{"compound": "(101̄0)-oriented C2 Mo1 V1 surface", "space_group": "P3̄m1", "system": "5.0 Å film", "method": "LDA", "work function [eV]": 4.7}